dissociation of adsorbed AlFI into AlF* and I* on Al-terminated ZrAl3(110) (D0₂₃ structure)
functional: rev-vdW-DF2
Al–I distance in the transition state, breaking bond: 2.99 Å
ν‡ (magnitude of the imaginary frequency, fixed slab): 26 cm-1
q_Bader(ads) at the TS: -0.72 e
zero-point energy correction to the forward activation energy: -0.01 eV

AlI3* dissociation to AlI2* and I* on the Al/Sc-terminated Al3Sc(111) surface at a preadsorbed Al coverage of 16.4 nm⁻², simulation cell of 1.16 nm² in the surface plane
functional: rev-vdW-DF2
remark: the surface itself rearranges; counts from the reactant's rearranged layer
Al–I distance in the transition state, breaking bond: 3.16 Å
ν‡ (magnitude of the imaginary frequency, fixed slab): 15 cm-1
q_Bader(ads) at the TS: -1.33 e
zero-point energy correction to the forward activation energy: -0.01 eV

AlI3* dissociation to AlI2* and I* on the Al/Ir-terminated IrAl(110) surface at a preadsorbed Al coverage of 3.9 nm⁻², simulation cell of 1.02 nm² in the surface plane
functional: rev-vdW-DF2
Al–I distance in the transition state, breaking bond: 3.55 Å
ν‡ (magnitude of the imaginary frequency, fixed slab): 41 cm-1
q_Bader(ads) at the TS: -1.27 e
zero-point energy correction to the forward activation energy: -0.01 eV